DFT results

BeFeCoSi (F-43m), (110) surface, 7.5 Å film; SevenNet-0 (machine-learned potential); E_surf 1.97 J/m²
TaNb2CN2 (Immm), (001) surface, 14.0 Å film; DFT-r2SCAN (remark: doubtful: it includes the strain energy of another functional's geometry); E_surf 1.79 J/m²
orthorhombic Nb1 O4 W1(010) surface (Cmmm, orthorhombic), 7.0 Å film; DFT-PBEsol; E_surf 1.14 J/m²
tetragonal Co1 Fe2 Mn1(110) surface (P4mm, tetragonal), 5.9 Å film; MEAM (force field); E_surf 2.05 J/m²
orthorhombic Ir1 Si1 Ta1(010) surface (Pnma, orthorhombic), 3.8 Å film; optB88-vdW (remark: doubtful: it includes the strain energy of another functional's geometry); E_surf 2.58 J/m²
tetragonal Al4 Sr1(100) surface (I4/mmm, tetragonal), 11.0 Å film; r2SCAN+D4 (remark: doubtful: it includes the strain energy of another functional's geometry); E_surf 0.94 J/m²
trigonal As1 Ga2 N1(11-20) surface (P3m1, trigonal), 7.3 Å film; PET-MAD-S 1.6 (machine-learned potential); E_surf 0.13 J/m²
hexagonal Ir1 Mn3(0001) surface (P6_3/mmc, hexagonal), 8.0 Å film; DFT (LDA) (remark: doubtful: it includes the strain energy of another functional's geometry); E_surf 3.55 J/m²